First-principles data

We ran DFT-r2SCAN on rhombohedral Ni₃Pr (0001) (R3̄m) and found that its γ_surf is 1.2 J m⁻². We ran r2SCAN+rVV10 on orthorhombic Mg₃Te₄Zn (210) (Pmn2₁) and found that its γ_surf is 0.4 J m⁻². We ran DFT-r2SCAN on monoclinic Ni₃Y₄Zn (211) (Pm) (no spin) and found that its γ_surf is 1.2 J m⁻². When the (301) surface of Pr2CdSi2 (P4/mbm) is calculated with DFT-r2SCAN, the γ_surf is 1.2 J m⁻².